DFT results

Si(100)-(2×1), with one H on each dimer atom, acetic acid adsorbed, 1.18 nm² cell, gas at 10 Pa
functional: transition-state theory on optB88-vdW//r²SCAN+rVV10
remark: not checked against measurements
log₁₀ of the equilibrium fractional surface coverage of the undissociated molecule at 250 °C, reactions excluded: -8.4

gas-phase reaction P(vinyl)3 → PH(vinyl)2 + C2H2
functional: transition-state theory on r²SCAN-D4//PBE0-D3(BJ)
remark: not checked against measurements
log10 k∞ (s⁻¹) at 200 °C: -17.2
log10 k∞ (s⁻¹) at 300 °C: -11.9
log10 k∞ (s⁻¹) at 400 °C: -8.1

amorphous indium gallium zinc oxide with an atomic ratio of In:Ga:Zn = 4:2:3, O atom (neighbours Zn at 2.04 Å (which has 4 O), In at 2.16 Å (5 O), In at 2.25 Å (5 O), In at 2.27 Å (6 O); 2.88 Å from the defect) at an O vacancy (charge 0; the missing O was bonded to 2 In and 2 Ga; nearest metals Ga at 1.5 Å, Ga at 1.9 Å, In at 2.4 Å, In at 2.5 Å and Zn at 3.5 Å)
functional: HSE06 on r²SCAN geometries
remark: such values missed their lab check; a learned potential made the glass; it may ionize in a larger cell
¹⁷O QCC (C_Q): -2.11 MHz
ηQ: 0.45

amorphous InGaZnO₄ quenched at 3 K/ps, O atom (neighbours Zn at 1.97 Å (which has 4 O), In at 2.08 Å (5 O), In at 2.17 Å (6 O)), defect-free, melt-quenched sample 1, broadened by 1 eV, energy scale aligned to the experimental peak of ZnO
functional: r²SCAN with half a core hole
remark: such values missed their lab check; a learned potential made the glass
oxygen K-edge XAS onset (0.25 Mb cross-section threshold): 530.78 eV
center of gravity of the O K-edge absorption from 528 to 548 eV: 538.37 eV
oxygen K-edge absorption peak energy (1st of 2 peaks): 534.0 eV
O K-edge photoabsorption peak location (no. 2 of 2): 539.1 eV

an O vacancy in amorphous In2O3, mean over samples
functional: HISS
remark: a learned potential made the glass; not checked against measurements; some of its traps are shallow in r2SCAN, and may ionise in a larger cell
EC − ε(+2/0) with each charge state at its lowest-energy site: -0.37 eV

Cl + Ag system (two neutral atoms in free space), spin treatment: unrestricted, state: lowest found
functional: scalar-relativistic r²SCAN
Nα − Nβ at R = 0.25 Å: 0.00
Nα − Nβ at R = 0.3 Å: 2
Nα − Nβ at R = 0.35 Å: 2
Nα − Nβ at R = 0.4 Å: 2
Nα − Nβ at R = 0.45 Å: 0.00
Nα − Nβ at R = 0.5 Å: 0.00

amorphous Ga₂O₃, O atom (bonded to 3 Ga; to 4 Ga without the defect; 3.82 Å from the defect) at an O vacancy holding one H (charge +1; as H on metal; the missing O was bonded to 3 Ga; nearest metals Ga at 1.8 Å, Ga at 1.8 Å, Ga at 2.6 Å, Ga at 3.1 Å and Ga at 3.4 Å)
functional: r2SCAN meta-GGA
remark: not checked against measurements; a learned potential made the glass; without the cell's charged background, about 0.2 eV higher per unit of positive charge; with the core hole its sign may differ
O 1s BE shift (initial state only) vs. mean O BE of the defect-free film: -0.23 eV
initial-state ΔBE(O 1s) vs. the same atom without the defect: 0.20 eV

amorphous SiO2 with 4.1 OH per nm², reaction C3H9OSi* + H* → C3H10OSi at a full inhibitor layer of (dimethylamino)trimethylsilane (bound by SiMe3(NMe2) + H* → SiC3H9* + C2H7N; 2.8 per nm²), 1.45 nm² cell
functional: transition-state theory on optB88-vdW//r²SCAN+rVV10
remark: r2SCAN+rVV10 missed its lab check on layers' densities and losses; one patch of a glass that a learned potential made; the slab has a lower form; with estimated vibrations
Ea,des of the gaseous product at 250 °C (Arrhenius): 0.73 eV
log10 of the desorption rate constant of the gaseous product in s⁻¹ at 250 °C: 10.3

gas-phase dissociative ionization e⁻ + Ni(OMe) → Ni⁺ + OCH3 + 2 e⁻
functional: B2GP-PLYP-D3(BJ)//ωB97X-D3(BJ)
remark: not checked against measurements; the double hybrid and the other functionals disagree; spin-contaminated; an electronic state is unsure
thermochemical threshold at 0 K: 9.62 eV

gas-phase dissociation tBu-dad → (CH3)2CNCHCHNC(CH3)3 + CH3, parent molecule: 1,4-di-tert-butyl-1,4-diazabutadiene
functional: B2GP-PLYP-D3(BJ)//ωB97X-D3(BJ)
remark: not checked against measurements; spin-contaminated
BDE(0 K): 2.88 eV

cyclo[C(C(C)(CH₃))CHCC(CH₂)CHCH]* → cyclo[C(C(C)(CH₃))CCC(CH₂)CHCH]* + H* on Ru(0001)
functional: rev-vdW-DF2
remark: not checked against measurements
reaction energy for separately adsorbed reactants and products: 0.30 eV

H scission step SiH₃OC(CH₃)(CHC(CH₃)(O))* → SiH₂OC(CH₃)(CHC(CH₃)(O))* + H* on the (211) facet of Rh
functional: harmonic transition-state theory on rev-vdW-DF2
remark: this method missed its lab check on barriers; a lower, chelated state may have been missed; it probably has a faster way to split; the saddle is mainly another motion than the bond's breaking
log10 of the rate constant of the forward reaction in s⁻¹ at 200 °C: 11.9
log10 of the rate constant of the forward reaction in s⁻¹ at 300 °C: 12.0
log10 of the rate constant of the forward reaction in s⁻¹ at 400 °C: 12.2